DFT results

amorphous WO3 with an OH density of 4.1 nm⁻², as a model of native W oxide, reaction Ru(EtCp)2 → Ru(EtCp)* + EtCp* (Ru(EtCp)2 = bis(ethylcyclopentadienyl)ruthenium), 1.46 nm² cell, gas at 10 Pa by transition-state theory on optB88-vdW//r2SCAN+rVV10 (remark: r2SCAN+rVV10 missed its lab check on sticking probabilities; a higher saddle may lie on the way; one patch of a glass that a learned potential made; the product can fall back, so it assumes a further step that takes 1 s; the saddle covers only part of the step; with estimated vibrations) -> log10 of net reaction events per site per second at 150 °C, disregarding competing reactions -20.4, log10 of net reaction events per site per second at 250 °C, disregarding competing reactions -18.5, log10 of net reaction events per site per second at 350 °C, disregarding competing reactions -17.8, log10 of net reaction events per site per second at 450 °C, disregarding competing reactions -17.3
MnP-type RhSi(011) slab with one Ag-for-Si substitution 2.6 Å from its Si-terminated surface, axes b < a < c by rev-vdW-DF2 (remark: this method missed its lab check on pure metals) -> substitutional energy of Ag at the Si site (μ_Ag and μ_Si from the pure solids) 3.31 eV, E_segr from a like site at 4.2 Å depth to this site (negative if exothermic) -0.12 eV
aqueous Sn-O scission with HF as the etching species (Sn(OH)2F-OSn(OH)3 cluster for SnO2), 3 further explicit waters, etchant at 1 mol/L, a path on which the metal first binds the new group by ωB97M-V/C-PCM//B3LYP-D4 (remark: this method missed its lab check; no saddle was found, so a constrained structure stands in for it; includes the metal's uptake of water; the metal may hold too few waters; forms with a further bridge, which can be much lower, were left out) -> ΔG of TS2 vs. separated reactants (Sn–O cleavage, 25 °C) -58.9 kJ mol⁻¹
(110) ZnF2, reaction Zn* + 2 F* + 2 HCl(g) → Zn vacancy + ZnCl2(g) + 2 HF(g) at a top Zn atom (originally bonded to 5 F), 1.65 nm² cell by HSE06-D3(BJ)//r2SCAN+rVV10 (remark: r2SCAN+rVV10 missed its lab check on which materials etch) -> total reaction energy per atom removed 2.14 eV
amorphous In-Zn oxide (In:Zn = 1:5), O atom (bonded to 5 Zn; to 4 Zn without the defect; 2.85 Å from the defect) at interstitial H (charge -1; as a hydroxyl; nearest metals Zn at 2.4 Å, Zn at 2.4 Å, Zn at 2.6 Å, Zn at 2.8 Å and Zn at 2.9 Å) by HSE06 on r2SCAN geometries (remark: such values missed their lab check; a learned potential made the glass; it may ionize in a larger cell; metals trap two of the electrons, and in HSE06 such forms are almost never as stable as charge +1; includes a lasting rearrangement of the glass; the sign means little, as η is near 1) -> ¹⁷O QCC (C_Q) -2.50 MHz
gaseous SiH2(OiPr), name: dihydrido(isopropoxo)silicon by ωB97X-D3(BJ) -> shortest centre–ligand Si–H bond distance 1.490 angstrom, max. central atom-ligand distance d(Si-H) 1.500 angstrom, Si-O internuclear distance 1.646 angstrom, θ(H–Si–H) 111 deg, smallest angle between Si–H and Si–O bonds at the same Si atom 106 deg, widest angle at silicon between Si–H and Si–O bonds 110 deg
the gas-phase reaction NiCl2(tmeda) → NiCl(tmeda) + Cl, tmeda: tetramethylethylenediamine by PBE0-D3(BJ) -> BDE_298 360.4 kJ mol⁻¹, reaction entropy at a temperature of 298 K and a pressure of 1 bar 144 J/(mol K)
gallium and tantalum co-doped ZrO2, monoclinic P21/c polymorph, 3.12% and 3.12% of cation sites respectively, stress-free, one quasi-random Zr30GaTaO64 cell by HSE06 hybrid DFT (remark: not checked against measurements) -> computed band-gap energy (counting any defect levels) 5.19 eV
adsorbed GeCl4 on bare Co(0001), coverage 1.19 per nm², reacted: split into Ge (on Co) and 4 × Cl (on Co), 4 Ge-Cl bonds opened by vdW-DF2 (remark: the same calculation in r2SCAN+rVV10 missed its lab check) -> reactive adsorption energy from the gas (negative if exothermic) -3.62 eV
nitrogen substituting for oxygen in amorphous indium gallium zinc oxide (In:Ga:Zn = 2:1:3), at an O site originally bonded to Zn at 1.94 Å, Zn at 1.97 Å, In at 2.12 Å, In at 2.27 Å by HSE06 (relaxed in HSE06) (remark: a learned potential made the glass; not checked against measurements, and a related check on crystals missed; one site in one model) -> O vacancy filling energy relative to ½N2 (q = 0 empty, q = -1 filled, EF at the CBM, negative if exothermic) 0.76 eV, O vacancy filling energy relative to ½N2 (q = +2 empty, q = -1 filled, EF at the CBM, negative if exothermic) 0.95 eV
one Ag atom on free-standing monolayer 1H-MoS2 with a 21.8° tilt boundary of pentagons and heptagons, with S-S bonds by HSE06+rVV10 on r2SCAN+rVV10 geometries (remark: not checked against measurements; the path didn't fully converge; assumes that the spin changes freely) -> through-sheet diffusion barrier from where the atom lands 1.24 eV
polar orthorhombic (Pca21) ZrO2 with Sb on 6.25% of the cation sites and compensating vacancies on 1.56% of the O sites, stress-free, one quasi-random Zr30Sb2O63 cell, uniform polarization reversal through the tetragonal structure by r2SCAN+rVV10 (remark: this method missed its lab check; real films switch at far lower fields) -> Ec,int from the path's maximum slope, forward direction 13.9 MV/cm, Ec,int from the path's maximum slope, backward direction 5.7 MV/cm